Computed values

Crystal	Case	Functional	Remark	Ga 1s binding energy shift in the initial-state approximation, relative to the Ga mean in the pristine film [eV]	Initial-state ΔBE(Ga 1s) vs. the same atom without the defect [eV]
a-InGaZnO4 (cooling rate 3 K/ps)	Ga atom (bonded to 4 O; 3.44 Å from the defect) at interstitial H (charge +1; as a hydroxyl; nearest metals Ga at 2.3 Å, In at 2.5 Å, In at 2.8 Å, In at 3.1 Å and Zn at 3.2 Å)	DFT (r2SCAN)	not checked against measurements; a learned potential made the glass; without the cell's charged background, about 0.2 eV higher per unit of positive charge; with the core hole its sign may differ	-0.31	0.10